formula  system  method  remark  E_slab+ads − E_slab − E_ads,free [eV]
OH/bixbyite-In2O3(111) (clean surface)  not dissociated, surface concentration 0.56E14 cm-2  rev-vdW-DF2//r²SCAN+rVV10  not checked against measurements  -1.80